## (110)-oriented alpha-ThSi2-type LaGe2 surface [I41/amd]
r2SCAN results
vacuum work function: 3.5 eV